Relaxed structures from a DFT study of the aqueous cleavage of the Si-O bond of Si(OH)3-OSi(CH3)3 (a cluster model of a silylated oxide or low-k film) by OH⁻; 3 further explicit waters

They can include metastable forms and fragments. Learned potentials proposed many of the starting structures.

The reactants' complex (3 C, 19 H, 8 O and 2 Si atoms, charge -1, singlet), relaxed in B3LYP-D4 in a continuum of water:
32
pbc="F F F"
C 0.379 1.303 3.132
Si 0.598 0.484 1.469
C 0.905 -1.346 1.684
C 2.004 1.278 0.53
O -0.818 0.719 0.634
Si -1.513 0.36 -0.822
O -0.602 -0.63 -1.677
O -1.848 1.791 -1.584
O -3.03 -0.224 -0.501
O -0.742 -3.16 -1.126
O 1.284 0.358 -3.147
O 0.531 2.888 -2.482
O -2.694 -2.702 0.714
H 0.168 2.379 3.02
H 1.294 1.198 3.74
H -0.455 0.848 3.692
H 1.778 -1.519 2.337
H 1.102 -1.835 0.717
H 0.033 -1.839 2.145
H 2.953 1.175 1.083
H 1.816 2.354 0.377
H 2.135 0.811 -0.459
H -0.645 -2.172 -1.353
H -1.049 2.269 -1.91
H -3.025 -1.094 -0.037
H 0.097 -3.408 -0.71
H 1.069 0.151 -4.069
H 0.542 -0.066 -2.593
H 0.896 2.01 -2.769
H 1.056 3.131 -1.704
H -1.957 -2.965 0.102
H -2.262 -2.547 1.568

The products' complex (3 C, 19 H, 8 O and 2 Si atoms, charge -1, singlet), relaxed in B3LYP-D4 in a continuum of water:
32
pbc="F F F"
C 2.266 0.48 -1.959
Si 0.624 -0.417 -1.774
C 0.957 -2.258 -1.605
C -0.405 -0.125 -3.318
O -0.166 0.137 -0.452
Si -0.487 -0.863 2.957
O -0.522 -2.095 4.041
O 0.985 -0.135 3.04
O -1.67 0.14 3.492
O -2.503 1.275 -0.46
O -0.769 -1.428 1.46
O -1.722 2.379 1.949
O 0.918 1.82 1.16
H 2.113 1.568 -2.066
H 2.907 0.316 -1.076
H 2.818 0.128 -2.847
H 1.494 -2.651 -2.485
H 1.57 -2.469 -0.713
H 0.015 -2.824 -1.506
H -0.608 0.95 -3.461
H 0.113 -0.493 -4.22
H -1.376 -0.644 -3.251
H 0.023 -2.874 3.856
H 1.12 0.612 2.403
H -1.762 0.989 2.983
H -3.157 0.569 -0.35
H -1.609 0.8 -0.518
H -0.513 -0.823 0.661
H -2.119 2.035 1.111
H -0.764 2.416 1.737
H 0.552 1.196 0.436
H 1.673 2.286 0.775

An intermediate (3 C, 19 H, 8 O and 2 Si atoms, charge -1, singlet), relaxed in B3LYP-D4 in a continuum of water:
32
pbc="F F F"
C 0.56 -2.965 -0.625
Si 0.141 -1.206 -1.1
C -1.457 -1.139 -2.061
C 1.531 -0.468 -2.107
O -0.097 -0.325 0.286
Si 0.867 0.244 1.544
O 0.217 1.346 2.675
O 0.403 -1.053 2.643
O 2.475 -0.297 1.566
O 1.315 1.658 0.535
O -0.597 2.742 -0.956
O -2.77 0.306 0.896
O -1.809 2.919 1.59
H -0.244 -3.409 -0.014
H 0.697 -3.595 -1.519
H 1.493 -3.001 -0.038
H -1.73 -0.096 -2.295
H -1.358 -1.686 -3.014
H -2.287 -1.591 -1.495
H 1.692 -1.058 -3.024
H 2.476 -0.458 -1.539
H 1.301 0.568 -2.403
H -0.136 0.892 3.455
H 0.575 -1.93 2.275
H 3.035 0.231 0.98
H 1.697 2.382 1.05
H -1.071 2.026 -1.405
H 0.132 2.287 -0.44
H -1.866 0.01 0.653
H -2.624 1.233 1.178
H -1.483 2.999 0.666
H -1.077 2.435 2.041
